Ge-substituted GaN (P63mc, Ga-site dopant fraction 6.25%, dopant concentration 2.7×10²¹ cm⁻³), periodic array of neutral dopants, at the undoped r2SCAN lattice, no spin-orbit coupling by HSE06 on r²SCAN geometries (remark: not checked against measurements; the Fermi level is uncertain) => EF − EC 1.968 eV
SnO2 (P42/mnm) with Cl on 2.08% of the O sites (1.1×10²¹ cm⁻³), periodic array of neutral dopants, at the undoped r2SCAN lattice, site symmetry mm2, no spin-orbit coupling by TASK on r²SCAN geometries (remark: not checked against measurements; another form is close in energy, and other methods may prefer it) => Fermi energy referenced to the CBM (RBA, dopant-free host, same electron density) 1.210 eV, DOS at the Fermi level in the rigid-band approximation (undoped host, same electron density) 1.8e+21 per eV per cm³
3C-SiC (F-43m) at a substitutional Bi doping level of 4.5×10²⁰/cm³ (0.926% of C sites), periodic array of neutral dopants, at the undoped r2SCAN lattice, no spin-orbit coupling by r2SCAN (remark: not checked against measurements; the Fermi level is uncertain) => EF − EC 0.232 eV
heavily Si-doped ZnO (P6₃mc) at a doping level of 8.8×10²⁰ cm⁻³ (2.08% of Zn replaced), periodic array of neutral dopants, at the undoped r2SCAN lattice, no spin-orbit coupling by TASK on r²SCAN geometries (remark: not checked against measurements) => Fermi energy referenced to the CBM (RBA, dopant-free host, same electron density) 1.400 eV, DOS at the Fermi level in the rigid-band approximation (undoped host, same electron density) 2.5e+21 per eV per cm³
Si₃Ge (P-4m2) with a substitutional As concentration of 7.5×10²⁰/cm³ (6.25% of Ge lattice sites), ordered alloy, periodic array of neutral dopants, at the undoped r2SCAN lattice, no spin-orbit coupling by TASK on r²SCAN geometries (remark: not checked against measurements; the sampled k-points may miss some valleys) => EF − EC 0.513 eV
3C-SiC (F-43m) at a substitutional As doping level of 7.6×10²⁰/cm³ (1.56% of Si sites), periodic array of neutral dopants, at the undoped r2SCAN lattice, no spin-orbit coupling by TASK on r²SCAN geometries (remark: not checked against measurements) => Fermi energy referenced to the CBM (RBA, dopant-free host, same electron density) 0.450 eV, DOS at the Fermi level in the rigid-band approximation (undoped host, same electron density) 2.7e+21 per eV per cm³
In₂O₃ (cubic, Ia-3) with 4.17% F occupancy of the O sublattice (1.9×10²¹ cm⁻³), periodic array of neutral dopants, at the undoped r2SCAN lattice, no spin-orbit coupling by TASK on r²SCAN geometries (remark: not checked against measurements) => EF − EC 1.596 eV
crystalline germanium (Fd-3m) doped to 1.4×10²¹ cm⁻³ with substitutional tellurium (3.12 atomic percent), periodic array of neutral dopants, at the undoped r2SCAN lattice, no spin-orbit coupling, conduction band edge taken at L by HSE06 on r²SCAN geometries (remark: not checked against measurements; the sampled k-points may miss some valleys) => εF − εc for the undoped host with a jellium background at matched electron concentration 0.647 eV